{"compound": "subsurface interstitial H under the Si-terminated ZrSi2(021) surface", "system": "axes c < a < b, 1.6 H atoms/nm², most stable site 2.58 to 5.16 Å deep", "method": "rev-vdW-DF2", "largest host-lattice atomic displacement u_max [angstrom]": 0.16, "energy cost of distorting the host lattice [eV]": 0.17}
{"compound": "atomic O on the N-terminated ε-TaN(10-11) surface", "system": "least strongly bound atom of the O adlayer (9.5 nm⁻², 8 per cell), lowest-energy site, other adatoms remaining on the surface", "method": "rev-vdW-DF2", "remark": "the layer reconstructs the surface, and other reconstructions may be lower; metastable, as a structure with a displaced host atom lies lower", "max. host atom displacement (combined effect of all O in the cell) [angstrom]": 1.80, "lattice distortion energy of the host per cell, induced by all O atoms together [eV]": 14.18}
{"compound": "the transition state for diffusion of C into the Al-terminated Al3Ti(110) surface", "system": "1.4 C atoms/nm², between its most stable site on the surface and that up to 2.15 Å deep", "method": "rev-vdW-DF2", "largest host-lattice atomic displacement u_max [angstrom]": 0.67, "energy cost of distorting the host lattice [eV]": 0.94}
{"compound": "transition state for H penetration into the Mo(111) surface", "system": "1.9 × 10¹⁴ H atoms/cm², between the preferred subsurface site in the top 2.15 Å and the preferred site 2.15–4.3 Å deep", "method": "rev-vdW-DF2", "largest host-lattice atomic displacement u_max [angstrom]": 0.16, "energy cost of distorting the host lattice [eV]": 0.27}
{"compound": "the transition state for diffusion of H into the Ru(10-11) surface", "system": "the most weakly bound atom of an adsorbed layer of 10.6 H atoms/nm² (7 per cell), with the others left on the surface, between its most stable site on the surface and that up to 2.15 Å deep", "method": "rev-vdW-DF2", "remark": "the saddle leads to a state with another adatom moved", "max. host atom displacement (combined effect of all H in the cell) [angstrom]": 0.23, "lattice distortion energy of the host per cell, induced by all H atoms together [eV]": 0.46}
{"compound": "transition state for B diffusion into Sc-terminated ScSi(010)", "system": "axes c < a < b, 1.7 B atoms/nm², between its most stable site on the surface and that up to 2.15 Å deep", "method": "rev-vdW-DF2", "largest host-lattice atomic displacement u_max [angstrom]": 0.50, "energy cost of distorting the host lattice [eV]": 1.01}
{"compound": "the transition state for diffusion of H into the ferromagnetic Ni(100) surface", "system": "1.8 H atoms/nm², between its most stable site on the surface and that up to 2.15 Å deep", "method": "rev-vdW-DF2", "largest host-lattice atomic displacement u_max [angstrom]": 0.35, "energy cost of distorting the host lattice [eV]": 0.31}